tetragonal strontium lead niobium oxide (SrPbNb<sub>2</sub>O<sub>6</sub>) (P4/mmm) (+1% (001) biaxial strain) was studied in DFT (PBE), where its mean density of states in a window of roughly ±0.2 eV centred on E<sub>F</sub> equals 0.332 states/eV per atom, its strain energy equals 2.930 meV atom⁻¹ and its average in-plane stress (tensile positive) equals 3.354 GPa.